Calculations on the (001) face of Nb in #66 (7.2 Å film) with PBEsol yield a work function of 4.69 eV. In experiments on Nb (bcc, Im-3m), the work function is 4.02 eV (single crystal, (001) face).